{"formula": "amorphous In-Ga-O with In:Ga = 1:1", "case": "O atom (bonded to 1 In and 2 Ga; 3.95 Å from the defect) at interstitial H (charge -1; as a hydroxyl; nearest metals In at 2.4 Å, Ga at 2.4 Å, Ga at 2.5 Å, Ga at 2.8 Å and Ga at 3.1 Å)", "xc": "LAK on r²SCAN geometries", "remark": "such values missed their lab check; a learned potential made the glass; it may ionize in a larger cell; metals trap two of the electrons, and in HSE06 such forms are almost never as stable as charge +1", "C_Q (e²qQ/h) of ¹⁷O [MHz]": -4.16}